With r2SCAN, we obtain for a dilute Te solute in Nb2V2C3 (C2/m) a Te solution enthalpy of 5.50 eV, an enthalpy of dissolution per Te atom at saturation of 6.44 eV and a relaxation volume of the Te solute of 7.3 Å^3. Calculations on Te as a dilute alloying solute in Co₂₅Ni₄ (#217) with r2SCAN yield a Te solution enthalpy of 1.35 eV, an enthalpy of dissolution per Te atom at saturation of 1.68 eV and a relaxation volume of the Te solute of 9.0 Å^3.